amorphous InGaZnO₄ with one O atom replaced by F, where the removed O had bonds to Ga (1.85 Å), Zn (2.05 Å) and In (2.16 and 2.55 Å) / HSE (remark: a learned potential made the glass; not checked against measurements; one site in one model) / E_CBM - E(+1/−1) -0.69 eV